DFT results

W4Mo3N7 (P-6m2), P-6m2 order with 7% unlike pairs
functional: DFT (PBE)
remark: doubtful: it includes the strain energy of another functional's geometry
relative energy vs. the P6̄m2 ordering with 21% heteroatomic pairs: 13.00 meV atom⁻¹